ZnAl₂O₄ (110) covered by YPd₃ (110)
functional: r²SCAN+rVV10
remark: this method failed a lab check: work of separation
work of separation: 2.02 J m-2

Si₂N₂O (110) on top of RhF₃ (011̄2)
functional: r²SCAN+rVV10 with HSE06 band edges
Ev(film) - Ev(substrate): 0.356 eV
Ec(film) - Ec(substrate): 3.80 eV

1L-WS₂/Cu (100) interface
functional: r²SCAN+rVV10
rigid work of separation: 0.920 J m-2
interlayer distance: 2.32 Å
WF of the contact: 4.67 eV
vacuum level shift on adding the 2D layer: -0.187 eV

polar orthorhombic ZrO₂ (110) covered by rhombohedral Al₂O₃ (011̄2)
functional: r²SCAN+rVV10
work of separation: 1.98 J m-2
shortest interatomic distance across the interface: 1.81 Å
potential step due to the interface dipole: 0.845 eV

Rb₂Np₃Te₆ (C2/m, no. 12)
functional: r2SCAN
volume: 42.2 Å³ per atom

UCuAs₂ (P4/nmm, no. 129)
functional: r2SCAN
remark: the crystal is unstable
exothermicity of the reaction with Mg(s): 1.12 eV per Mg atom

WN (101̄0) covered by WB₂ (101̄2)
functional: r²SCAN+rVV10
work of separation: 2.08 J m-2
shortest interatomic distance across the interface: 2.10 Å
work function difference (film minus the substrate): -0.302 eV

Fm-3m RbH(100) on P63/mmc MoSe2(0001)
functional: r²SCAN+rVV10
work of separation: 0.279 J m-2
shortest interatomic distance across the interface: 3.58 Å
potential step due to the interface dipole: -1.03 eV